When a neutral Ni-on-Hf antisite (site 2 of 2) in Hf4Ni4PbSi3 in P-43m (24-atom cell) is calculated with DFT (PBEsol) (remark: doubtful: the moment doesn't fit the electron count, so bands are partly filled on this k-mesh), the total spin magnetic moment of the cell is 2.166 μB and the maximum local spin moment is 0.766 μB.
When an As atom occupying a Se lattice site (AsSe) in NaCl-type CaSe (1-in-16 replacement) is calculated with DFT (LDA) (remark: doubtful: the moment doesn't fit the electron count, so bands are partly filled on this k-mesh), the total spin magnetic moment of the cell is 0.778 μB and the maximum local spin moment is 0.368 μB.
We ran rSCAN on a neutral As-site vacancy (VAs) in K2CuAs in #63 (32-atom supercell) and found that its total spin magnetic moment of the cell is 1 μB and its maximum local spin moment is 0.030 μB.
When a neutral Co vacancy in MgCo2O4 in Fd-3m (28-atom cell) is calculated with DFT (r2SCAN) (remark: doubtful), the total spin magnetic moment of the cell is 3 μB and the maximum local spin moment is 0.369 μB.
We ran r²SCAN+rVV10 on a Nb atom occupying a Ti lattice site (NbTi) in TiSiO4 in #65 (1-in-4 replacement) and found that its total spin magnetic moment of the cell is 0.970 μB and its maximum local spin moment is 0.311 μB.
When a neutral Ta-site vacancy (VTa) (site 2 of 2) in Ta4MnS8 in #194 (26-atom supercell) is calculated with optB86b-vdW, the total spin magnetic moment of the cell is 7.961 μB and the maximum local spin moment is 3.744 μB.
When a vanadium atom occupying a Ti lattice site in pre-perovskite PbTiO3 in #87 (doped with 25% vanadium) is calculated with DFT (PBE), the total spin magnetic moment of the cell is 1 μB.
We ran DFT (r2SCAN) on a Fe atom occupying a Zn lattice site (FeZn) in ZnO in #139 (25% Fe-doped, under -0.8% (001) epitaxial strain) and found that its total spin magnetic moment of the cell is 4.029 μB and its maximum local spin moment is 3.573 μB.
We ran DFT (PBEsol) on In substituting for Zr in BaSrHfZrO6 in P4/mmm (1 in 4) (remark: doubtful: the moment doesn't fit the electron count, so bands are partly filled on this k-mesh) and found that its total spin magnetic moment of the cell is 0.652 μB and its maximum local spin moment is 0.058 μB.
We ran PBEsol+D3(BJ) on a neutral Cd-on-Te antisite defect (CdTe) (next to 1 Cd and 3 Zn) in ordered Cd0.5Zn0.5Te in #160 (28-atom supercell) (remark: doubtful: a missing or small moment may come from starting with too little spin, or none) and found that its total spin magnetic moment of the cell is 0.000 μB and its maximum local spin moment is 0.000 μB.
We ran DFT (PBE) on a P atom occupying a Si lattice site (PSi) (site 2 of 3) in Ti2Si3C5 in #160 (doped with 11.1% phosphorus) (remark: doubtful) and found that its total spin magnetic moment of the cell is 1 μB and its maximum local spin moment is 0.171 μB.
We ran DFT (PBEsol) on a neutral La-site vacancy (VLa) in LaAlO3 in #74 (40-atom supercell) (remark: doubtful: the moment doesn't fit the electron count, so bands are partly filled on this k-mesh) and found that its total spin magnetic moment of the cell is 0.862 μB and its maximum local spin moment is 0.041 μB.
We ran hybrid DFT (HSE06) on an In atom occupying a Zr lattice site (InZr) in reidite (ZrSiO4) in #88 (doped with 25% indium) (remark: doubtful) and found that its total spin magnetic moment of the cell is 0.002 μB and its maximum local spin moment is 0.001 μB.
When a Cs atom occupying a Ba lattice site (CsBa) in BaB6 in #221 (1-in-4 replacement) is calculated with hybrid DFT (HSE06) (remark: doubtful), the total spin magnetic moment of the cell is 0.245 μB and the maximum local spin moment is 0.006 μB.
We ran mBJ on a N atom occupying a C lattice site (NC) in LiC in #71 (1-in-16 doping, with -1.5% equibiaxial strain parallel to (100)) (remark: doubtful) and found that its total spin magnetic moment of the cell is 0.185 μB and its maximum local spin moment is 0.024 μB.
We ran DFT (PBE) on a Sn atom occupying an As lattice site (SnAs) in Cs2SiAs2 in #72 (doped with 12.5% tin) and found that its total spin magnetic moment of the cell is 0.996 μB and its maximum local spin moment is 0.337 μB.